Simulation summary

SnGa6In8 (R-3) by DFT (r2SCAN) -> interband part of Im ε(ω) at a photon energy of 3 eV 7.5, interband part of Im ε(ω) at a photon energy of 5 eV 1.9